Simulation summary

Q: What does DFT (r2SCAN) give for NiAl₄(110) surface (I4/mmm) (3.9 Å thick layer)?
A: The electron work function is 4.5 eV.

Q: What does TM give for Pt₇Au₂(0001) surface (P3̄1m) (20.6 Å thick layer)?
A: The electron work function is 5.7 eV.

Q: What does DFT (r2SCAN) give for ScTe(110) surface (P4/nmm) (14.1 Å thick layer)?
A: The electron work function is 3.5 eV.

Task: estimate the r2SCAN+SOC result for Hf₃PTe₃(010) surface (P2₁/m) (7.6 Å thick layer).
Answer: electron work function 4.1 eV

Task: estimate the WC result for HfTiTe₄(110) surface (Imma) (11.0 Å thick layer).
Answer: electron work function 5.0 eV

Task: estimate the DFT (r2SCAN) result for ZrCd(001) surface (P4/nmm) (8.9 Å thick layer).
Answer: electron work function 3.9 eV

Q: What does r2SCAN+SOC give for BaSr₂Zn(110) surface (P4/mmm) (5.6 Å thick layer)?
A: The electron work function is 2.5 eV.

Q: What does DFT (LDA) give for a film with its surfaces parallel to the (100) planes of CaScTaIr₂ (approx. thickness 9 Å, Rh instead of the outermost Ir) (remark: doubtful)?
A: The electron work function is 3.1 eV.

Task: estimate the rMS-RPBEl result for Pd₃Ag(111) surface (Pm3̄m) (6.8 Å thick layer).
Answer: electron work function 4.9 eV

Task: estimate the DFT-PBEsol result for ScRuIn(101̄0) surface (P6̄2m) (4.4 Å thick layer).
Answer: electron work function 4.0 eV

Q: What does DFT (r2SCAN) give for Sc₂HfRu₃(101) surface (P4/mmm) (12.1 Å thick layer)?
A: The electron work function is 3.5 eV.

Q: What does r2SCAN+rVV10 give for the (110) surface of Ru2CoNi2Al5 (P4mm) (4.2 Å film)?
A: The electron work function is 4.9 eV.

Q: What does DFT (r2SCAN) give for a film with its surfaces parallel to the (010) planes of WPt₂ (approx. thickness 8 Å, Ir instead of the outermost Pt)?
A: The electron work function is 5.0 eV.

Q: What does DFT-PBEsol give for Ca₂Cu₃(101̄0) surface (P3̄m1) (10.6 Å thick layer)?
A: The electron work function is 3.2 eV.

Task: estimate the DFT-PBEsol result for ScInAl(112̄0) surface (P6̄m2) (11.6 Å thick layer).
Answer: electron work function 4.3 eV

Q: What does DFT-PBEsol give for Zr₅Zn₄Ga(110) surface (P4/mmm) (6.5 Å thick layer)?
A: The electron work function is 3.8 eV.